First-principles data

amorphous InGaZnO4 of low density (5.24 g/cm³), Zn atom (bonded to 4 O; 3.99 Å from the defect) at interstitial H (charge -1; as a hydroxyl; nearest metals Zn at 2.6 Å, In at 2.7 Å, In at 2.7 Å, Ga at 3.0 Å and Ga at 3.3 Å) by LAK on r²SCAN geometries (remark: such values missed their lab check; a learned potential made the glass; metals trap two of the electrons, and in HSE06 such forms are almost never as stable as charge +1; includes a lasting rearrangement of the glass) -> C_Q(⁶⁷Zn) -23.0 MHz